Simulation summary

TaBiAs₂O₁₀ (Pm) by MACE-MPA-0 (machine-learned potential) => lowest optical phonon at the zone centre (negative if imaginary) -101.1 cm⁻¹
CoVSi (F-43m), ε_[001] = +2%, uniaxial by DFT (PBE) => lowest optical phonon at the zone centre (negative if imaginary) 279.5 cm⁻¹
ZnMgO<sub>2</sub> (R-3m) by PBE+U+D3(BJ)-ATM => lowest optical phonon at the zone centre (negative if imaginary) 164.7 cm⁻¹, mean electronic relative permittivity 4.025
Sn<sub>2</sub>Si<sub>3</sub>CGe<sub>4</sub> (Imm2) by GFN1-xTB (tight binding) => lowest optical phonon at the zone centre (negative if imaginary) -49.84 cm⁻¹
CSi<sub>2</sub>O<sub>6</sub> (C2) by MACE-MPA-0+D3(BJ) (machine-learned potential) => lowest optical phonon at the zone centre (negative if imaginary) 135.9 cm⁻¹
trinickel silicide (Ni<sub>3</sub>Si) (Pm-3m), lattice parameters set to Ni<sub>3</sub>Ge values by SevenNet-0 (machine-learned potential) => lowest optical phonon at the zone centre (negative if imaginary) 109.7 cm⁻¹
HfGeSi2O8 (Pm) by SevenNet-0 (machine-learned potential) => lowest optical phonon at the zone centre (negative if imaginary) 111.4 cm⁻¹
L12 Ni<sub>3</sub>Pt, lattice parameters set to PtCu<sub>3</sub> values by DFT (PBE) => lowest optical phonon at the zone centre (negative if imaginary) 132.5 cm⁻¹
FeLiK<sub>2</sub>F<sub>6</sub> (P-3m1) by DFT (PBE) => lowest optical phonon at the zone centre (negative if imaginary) -29.87 cm⁻¹
SnNaN (P6<sub>3</sub>mc), ε_[0001] = -3%, uniaxial by DFT (PBEsol) => lowest optical phonon at the zone centre (negative if imaginary) 43.49 cm⁻¹, mean electronic relative permittivity 8.370, long-wavelength refractive index (mean over directions) 2.893
GeSiO<sub>4</sub> (Cmmm), ε = +2% along [001], all other strain components zero by rigid-ion Morse (force field) => lowest optical phonon at the zone centre (negative if imaginary) 113.2 cm⁻¹
GaInTe<sub>2</sub> (P6<sub>3</sub>mc) by PET-OMat-S+D3(BJ) (machine-learned potential) => lowest optical phonon at the zone centre (negative if imaginary) 18.78 cm⁻¹